With r2SCAN, we obtain for Ba2SrReO6 (R-3) a Curie temperature of 42 K, a mean field temperature of 72 K, a Curie Weiss temperature of 72 K and a magnon bandwidth of 77 meV.